Computed values

Compound	Symmetry	Case	Method	ΔHf [eV atom⁻¹]
Al1 O7 Ta1 W1	No. 12	-	r2SCAN+rVV10	-2.9
Ga3 P4	No. 8	-	r2SCAN+rVV10	-0.4
N3 Nd2 Zr3	No. 84	ISPIN = 1	r²SCAN	-1.4
Ca3 Sn1	No. 62	-	r²SCAN	-0.5
CaRuSb2Te6	Pm	-	r²SCAN	-0.4
Ge3 In7	No. 164	-	GGA-PBEsol	0.1
cubic caesium germanium iodide	No. 221	-	r²SCAN	-0.9
Pd3AgGe	Pbcm	-	r²SCAN	-0.3